With r²SCAN, we obtain for Mg6VMn3Fe5H30 (P1) (remark: the magnetic order is undecided) a maximum local moment m_max of 3.92 μ_B, a saturation magnetisation μ_0M_s of 0.29 T and a min(E_non-FM) − E_FM of -5 meV per magnetic atom. With r²SCAN+U, we obtain for Co16SbO3(TeO3)7F16 (Pm, No. 6) a maximum local moment m_max of 2.66 μ_B, a saturation magnetisation μ_0M_s of 0.01 T and a min(E_non-FM) − E_FM of -14 meV per magnetic atom. Calculations on Ba4Y2Cu5FeO14 (Cmmm, No. 65) with r²SCAN yield a maximum local moment m_max of 2.51 μ_B, a saturation magnetisation μ_0M_s of 0.00 T, an abs((N_↑ − N_↓)/(N_↑ + N_↓)) at E_F of 0.00 % and a min(E_non-FM) − E_FM of -128 meV per magnetic atom. Calculations on Co2GaSb (P21) with r²SCAN+rVV10 (remark: the magnetic order is undecided) yield a maximum local moment m_max of 0.99 μ_B, a saturation magnetisation μ_0M_s of 0.00 T, an abs((N_↑ − N_↓)/(N_↑ + N_↓)) at E_F of 0.00 % and a min(E_non-FM) − E_FM of -2 meV per magnetic atom. Calculations on CrRu3 (P63/mmc, No. 194) with r²SCAN yield a maximum local moment m_max of 2.39 μ_B, a saturation magnetisation μ_0M_s of 0.17 T, an abs((N_↑ − N_↓)/(N_↑ + N_↓)) at E_F of 3 % and a min(E_non-FM) − E_FM of 66 meV per magnetic atom. Calculations on Rb3Zr2I7 (Amm2) with r²SCAN+rVV10 yield a maximum local moment m_max of 0.33 μ_B, a saturation magnetisation μ_0M_s of 0.02 T and a min(E_non-FM) − E_FM of 316 meV per magnetic atom. Calculations on Zr2Co5AlB2 (P4/mbm, No. 127) with r²SCAN yield a maximum local moment m_max of 0.63 μ_B, a saturation magnetisation μ_0M_s of 0.16 T, an abs((N_↑ − N_↓)/(N_↑ + N_↓)) at E_F of 65 % and a min(E_non-FM) − E_FM of 5 meV per magnetic atom. Calculations on Nd16O25 (R3, No. 146) with r²SCAN (remark: 4f moments left out; the magnetic order is undecided) yield a maximum local moment m_max of 0.79 μ_B, a saturation magnetisation μ_0M_s of 0.03 T and a min(E_non-FM) − E_FM of 3 meV per magnetic atom.